Simulation summary

Calculations on the (11-20) surface of BiSb [R3m] (11.1 Å film) with rSCAN yield an electron affinity (EA) of 4.34 eV. With PBEsol, we obtain for the (11-20) facet of ordered In0.4Ga0.6P [#160] (5.9 Å thick) an electron affinity (EA) of 4.90 eV.